crystal; symmetry; functional; result
GaO6TaTi; P42nm; an independent-particle absorption spectrum (r2SCAN, shifted to HSE06's gap); "calculated absorption onset relative to the band gap 0.84 eV; birefringence at a wavelength of 589 nm 0.136; real refractive index (589 nm) 2.28"
Ca5GeSi2; I4/mcm; DFT (PBEsol); B_0 42 GPa